Computed values

* Na(110) (Im3̄m)/Zr₅Al₃C(101̄1) (P6₃/mcm), fit 2: r²SCAN+rVV10 separation work 1.16 J/m^2, minimum distance across the interface d_min 2.46 Å, contact potential difference Φ(film) − Φ(substrate) -0.824 eV